DFT results

compound	symmetry	method	volume [A^3/atom]
NbTiN2	I4_1/amd	GGA-PBE	10.2
Cr2Mo2FeCoB4	P2/m	GGA-PBE	9.6